Simulation summary

At the r²SCAN level, LaRhN (P42/mmc) shows a formation energy of -1.01 eV per atom.
At the r²SCAN level, tetragonal PtSn₄ (P4/nbm, tetragonal) shows a formation energy of -0.19 eV per atom.
At the r²SCAN level, Mg3Rh3In2 (Pmmm) shows a formation energy of -0.47 eV per atom.
According to r²SCAN, Zr3CoAu (C2/m) has a formation energy of -0.27 eV per atom.
At the r²SCAN level, trigonal SrCaCu₂As₂ (P-3m1, trigonal) shows a formation energy of -0.94 eV per atom.
At the r²SCAN level, orthorhombic Rh₂GeAs (Pmn2₁, orthorhombic) shows a formation energy of -0.59 eV per atom.
According to r²SCAN, cubic ScCoCuAl (F-43m, cubic) has a formation energy of -0.40 eV per atom.
At the r2SCAN+rVV10 level, rhombohedral Ta₄NbSe₁₀ (R3m, rhombohedral) shows a formation energy of -0.95 eV per atom.
According to r²SCAN, tetragonal Sc₃FeZn₂ (P4/mmm, tetragonal) has a formation energy of -0.25 eV per atom.
According to r2SCAN+rVV10, monoclinic La₆GeSe₅ (C2/m, monoclinic) has a formation energy of -2.11 eV per atom.
According to r²SCAN, cubic Pt₃Bi₂Se₂ (I2₁3, cubic) has a formation energy of -0.34 eV per atom.
According to r²SCAN, tetragonal Ba₅Zn (P4/mmm, tetragonal) has a formation energy of -0.07 eV per atom.
According to r²SCAN, orthorhombic TlNiPaS₃ (Cmcm, orthorhombic) has a formation energy of -1.27 eV per atom.
According to r2SCAN+rVV10, tetragonal Sr₂Ca₄Bi₃O₂ (I4/mmm, tetragonal) has a formation energy of -1.81 eV per atom.
At the r²SCAN level, tetragonal VPt₅Ge (P4/mmm, tetragonal) shows a formation energy of -0.52 eV per atom.
According to r²SCAN, tetragonal La₂VRh₃As₄ (P-4m2, tetragonal) has a formation energy of -1.04 eV per atom.